{"formula": "Mn2RuAuSb2", "sg": "P-4m2", "case": "+1% uniaxial strain along [110]", "xc": "PET-OMat-S (machine-learned potential)", "average volume per atom [Å^3/atom]": 20}